First-principles data

Calculations on the initial uptake of bis(ethylcyclopentadienyl)ruthenium after the inhibitor aniline (100 Pa; a layer with a one-molecule gap in each cell wherever it stays) on Cu$_2$O(100) (native Cu oxide model, 5.6 bridging OH/nm²) vs. methylated a-SiO$_2$ (SiOCH model, 2.8 Si-CH$_3$/nm² and 1.4 OH/nm²) (precursor gas at 10 Pa) with transition-state theory on rev-vdW-DF2//r²SCAN+rVV10 (no better than guessing on published processes) (remark: this method missed its lab check on sticking probabilities; first steps on ideal surfaces, not a film's selectivity; one patch of a glass that a learned potential made; the limits are for a further step that takes 1 s or no time; the slab may have a lower form; this approach missed its lab check on selectivity; uptake on SiOCH is rough; uptake on oxidised Cu is rough) yield a lower limit of log10 of the uptake rate on oxidised Cu over that on SiOCH (150 °C) of -0.4 and a upper limit of log10 of the uptake rate on oxidised Cu over that on SiOCH (150 °C) of 2.6.